Computed values

Compound, Symmetry, Case, Functional, Remark, Result, measured
montroydite (mercury monoxide), -, -0.75% strain applied along the [100] axis, PBEsol+D3(BJ), doubtful: it relaxed to a cell whose proportions differ from the given one's by over 8%, "hole mass (harmonic mean over directions) 0.645 m_e; energy relative to the unstrained cell 0.128 meV/atom; uniaxial stress, positive in tension -0.411 GPa", -
AgCu2Al4 intermetallic, "R-3m, no. 166", -, PET-OMat-S (machine-learned potential), -, shear modulus (Hill average) 28.70 GPa; Young's modulus (Hill average) 76.99 GPa; elastic constant C11 108.5 GPa; elastic constant C12 72.94 GPa; elastic constant C13 52.06 GPa; elastic constant C33 160.4 GPa, -
Sn2As2Te5, "P-3m1, no. 164", ε_biax = -0.5% in the (0001) plane, TASK, -, calculated smallest direct gap 0.296 eV, -
Pb3SeTe2, "C2/c, no. 15", -, MACE-MPA-0 (machine-learned potential), -, energy of formation -0.5 eV/atom, -
YScAl4N6 (yttrium scandium aluminum nitride), "Pm, no. 6", +1.2% strain applied along the [001] axis, DFT (PBEsol), -, mean electron mass 0.33 m_e, -
LiAgIn2Se4, Aem2, -, SevenNet-0 (machine-learned potential), -, transverse speed of sound in a polycrystal 1.380 km/s; elastic Debye temperature 152.1 K, -
LiRuO3 (lithium ruthenium oxide), "P21/m, no. 11", -, r2SCAN meta-GGA, -, volume 12 Å³/atom, -
orthorhombic barium silicide, "Pnma, no. 62", ε_biax = +1.5% in the (010) plane, r2SCAN meta-GGA, -, calculated band gap 1.1 eV, "unstrained BaSi2 (orthorhombic BaSi2 type, Pnma): band gap 1.3 eV (300 K, indirect)"
HCl, Pm-3m, at 1.5 GPa, rSCAN, -, density of states within about 0.2 eV of the Fermi level 0.833 states/eV per atom; mean Fermi velocity 4.150 10⁵ m/s, -
LuGe3, Cmcm, on the lattice of TiGe3, AM05, -, density of states within about 0.2 eV of the Fermi level 0.292 states/eV per atom, -
C24H18N6, "P-1, no. 2", -, r²SCAN+D3(BJ), without LO-TO splitting, top optical phonon 3302 cm-1, -
Ta3NbO10, Cm, at 8 GPa, GW (G0W0@PBEsol), doubtful: the cell's symmetry or starting geometry may have kept it from a lower structure, calculated smallest direct gap 4.073 eV, -
CuBSSe, "Cc, no. 9", ε_biax = +1.6% in the (100) plane, HSE06 hybrid DFT, -, "calculated smallest direct gap 2.394 eV; median energy of the optical transitions 6.734 eV; energy relative to the unstrained cell 5.393 meV/atom; mean in-plane stress, positive in tension 3.424 GPa", -
MnFe14Si (manganese iron silicide), "Cmmm, no. 65", -, PBEsol+DMFT, -, largest lasting moment of a d shell in the paramagnet 2.479 μB; largest instantaneous moment of a d shell 2.932 μB, -
Cd2NiC10N4O8H14Cl4, "P-1, no. 2", -, PBEsol+SOC, -, net moment 0.0 μB/atom, -
Lu2Br5 (lutetium bromide), "P21/m, no. 11", -3% strain applied along the [010] axis, r²SCAN+D3(BJ), "doubtful: the average over energy may be far from the value at the Fermi level itself, and can even change the other way", density of states within about 0.4 eV of the Fermi level 0.353 states/eV per atom, -